DFT results

According to r2SCAN, MoPt (P4/nmm) has an energy of formation of -0.2 eV per atom. At the MACE-MPA-0 (machine-learned potential) level, Pb4ZnSe2Te3 (R3m) shows an energy of formation of -0.4 eV per atom. At the MACE-MPA-0 (machine-learned potential) level, Ba2SrCu3O6 (C2/m) shows an energy of formation of -1.7 eV per atom. According to PBEsol, Na2Au2SnPbO4 (C2) has an energy of formation of -0.9 eV per atom.